formula	symmetry	system	functional	density of states within about 0.4 eV of the Fermi level [states/eV per atom]
NiPt2PdSiGe	P3m1, No. 156	(2,2) superlattice	r2SCAN	0.316